Calculated properties

Within r²SCAN+D3(BJ), Bi1 S7 Ta4 [C2/m] (closely spaced dopants) (remark: doubtful: the cells may differ in a second way, such as a distortion that only some of them made, so their differences needn't come from the stated change) is found to have a minimum Bi–Bi separation of 4.508 Å.
Bi1 Sb11 Te12 [P-3m1] (intermediate pair configuration) was studied in r²SCAN+D3(BJ), where its minimum Bi–Bi separation equals 6.394 Å.
Within r2SCAN meta-GGA, Bi2 Hg13 Se9 Te6 [P1] (distant dopant pair) is found to have a minimum Bi–Bi separation of 6.746 Å.
Within DFT (PBEsol), Bi1 Hg5 Te6 [P1] (distant dopant pair) is found to have a minimum Bi–Bi separation of 6.265 Å.
Bi1 Mg7 Te8 [P-4m2] (distant dopant pair) was studied in r2SCAN meta-GGA, where its minimum Bi–Bi separation equals 6.589 Å.
Within r2SCAN meta-GGA, Hf9BiSi5 [Cmmm] (close pair) is found to have a minimum Bi–Bi separation of 2.862 Å.
Within DFT (PBEsol), Bi1 P5 Rh9 [P1] (closely spaced dopants) is found to have a minimum Bi–Bi separation of 3.220 Å.
As9 Bi1 In8 [P1] (closely spaced dopants) was studied in r2SCAN meta-GGA, where its minimum Bi–Bi separation equals 4.379 Å.
Within r2SCAN meta-GGA, Bi2 Ca15 Sr3 Te16 [C2/m] (intermediate pair configuration) is found to have a minimum Bi–Bi separation of 6.299 Å.